Simulation summary

| Formula | Symmetry | Case | Functional | Result |
|---|---|---|---|---|
| Mo<sub>2</sub>C (dimolybdenum carbide) | P-31m, no. 162 | (10-10) facet, 9.0 Å thin film | GGA-PBEsol | electronic density of states near the Fermi level (within about 0.2 eV) 0.860 states/eV per atom |
| NbCr | Pm-3m, no. 221 | - | rVV10 | electronic density of states near the Fermi level (within about 0.2 eV) 0.926 states/eV per atom; average v<sub>F</sub> 5.177 10⁵ m/s; modulus of rigidity (Hill average) 61.05 GPa; isotropic Young's modulus in the Voigt–Reuss–Hill (VRH) scheme 166.5 GPa; c<sub>11</sub> 345.6 GPa; c<sub>12</sub> 133.2 GPa |
| (001) RuAl<sub>12</sub> surface | Im-3, no. 204 | 11.2 Å thin film | r²SCAN+rVV10 | electronic density of states near the Fermi level (within about 0.2 eV) 0.334 states/eV per atom |
| PtCu2 | - | (001) film, about 11 Å thick, with Fe for the outermost Cu | r²SCAN+SOC | electronic density of states near the Fermi level (within about 0.2 eV) 0.553 states/eV per atom; maximum spin magnetic moment on a single atom 3.442 μB; highest atom-resolved orbital moment m<sub>L</sub> in absolute value 0.077 μB |
| MAX-phase V<sub>2</sub>GaC | - | - | HISS | electronic density of states near the Fermi level (within about 0.2 eV) 0.431 states/eV per atom |
| Mg<sub>3</sub>La<sub>3</sub>PdIn<sub>2</sub> | - | slab cut parallel to the (10-10) plane, film thickness ~13 Å, plane indexed on the ordered lattice, Sn replacing the outermost In atoms | HSE06 | electronic density of states near the Fermi level (within about 0.2 eV) 0.705 states/eV per atom |
| Nb<sub>2</sub>Rh | I4/mcm, no. 140 | - | GGA-PBEsol | electronic density of states near the Fermi level (within about 0.2 eV) 0.806 states/eV per atom |
| CoNiGe | Pmc21 | (100) surface, 9.4 Å film | r²SCAN+rVV10 | electronic density of states near the Fermi level (within about 0.2 eV) 0.554 states/eV per atom; spin polarization near E<sub>F</sub> -13.34 %; maximum spin magnetic moment on a single atom 1.748 μB |